Calculated properties

formula & space group & case & method & result \\
\hline
TlI3 & Pnma & - & r2SCAN+rVV10 shifted to the HSE06 gap & refractive index at long wavelengths 2.69; electronic permittivity 7.26; refractive index at 589 nm 3.21; birefringence at long wavelengths 0.933; birefringence at 589 nm 1.607; onset of direct absorption at 1 per μm 2.32 eV \\
PtNiTaTi & P4mm & - & DFT (r2SCAN) & volume 15 Å³/atom \\
TcH3C2O2Cl2 & P-1 & - & hybrid DFT (HSE06) & sizes of the largest moments within atomic spheres (Tc) 1.04 μB \\
C6H6FeN3O2S & P-1 & - & r2SCAN+rVV10 & net moment 0.0 μB/atom \\
BaIn3Sn2 & C2/m & 119Sn Mössbauer spectrum & DFT (r2SCAN) & mean isomer shift against CaSnO3 or SnO2 2.16 mm/s \\
NpNaF6 & Fm-3m & - & DFT (r2SCAN) & magnetisation 0.14 T \\
Na2PbPuCl8 & P2/m & - & r2SCAN+U & mean Bader charge (Na) 0.89 e; mean Bader charge (Pb) 1.37 e; mean Bader charge (Pu) 2.31 e; mean Bader charge (Cl) -0.68 e \\
MgRuIrSb & F-43m & - & DFT (r2SCAN) & interband ε2 (0.5 eV) 29; interband ε2 (0.75 eV) 63; interband ε2 (1 eV) 34; interband ε2 (1.25 eV) 28; interband ε2 (1.5 eV) 22; interband ε2 (2 eV) 18 \\